[DFT (r2SCAN)] polar Pca2₁ phase of ZrO2 with 6.25 cat.% Y and compensating vacancies on 1.56% of O sites, clamped to the polar phase's (001) plane at +1% biaxial strain, in its own lowest orientation, one quasi-random Zr30Y2O63 cell (remark: not checked against measurements): relative energy with respect to the ferroelectric Pca2_1 film = -5.2 meV per formula unit
[r²SCAN on r²SCAN+rVV10 geometries] substrate-free HfO2 film 8 cation layers thick, cut parallel to the (-101) plane of the monoclinic P21/c crystal, with 3 × (O replaced by 2 F) on each face per 35 Å² cell (remark: not checked against measurements): surface energy γ (mean of both faces, relative to the crystal and free HF and H2O at 0 K) = -1.0 J m⁻², formation energy relative to bulk monoclinic P21/c and gas-phase HF and H2O at 0 K = -279.1 meV per cation, substitution energy per O replaced with 2 F, relative to the clean slab, with HF as reactant and H2O as by-product (negative if exothermic) = -1.910 eV, unsigned vacuum potential jump ΔV_vac between opposite faces = 0.01 eV
[DFT (r2SCAN)] In2O3 with an amorphous structure, O atom (bonded to 4 In; 3.63 Å from the defect) at an O vacancy holding two H (charge +2; as one H on metal and a hydroxyl; the missing O was bonded to 4 In; nearest metals In at 2.0 Å, In at 2.3 Å, In at 2.4 Å, In at 3.0 Å and In at 3.7 Å) (remark: such values missed their lab check; a learned potential made the glass): electric quadrupole coupling constant C_Q of the O-17 nucleus = 1.62 MHz, η_Q = 0.31
[DD-r²SCAN] alpha-quartz silicon(IV) oxide, Fe_i, in its lowest form at each charge (remark: not checked against measurements): (+2/+1) charge transition level above the VBM = 5.83 eV, pressure coefficient of the (+2/+1) charge transition level with respect to the valence band edge = 51 meV/GPa, linear pressure coefficient of E_CBM − ε(+2/+1) = 78 meV/GPa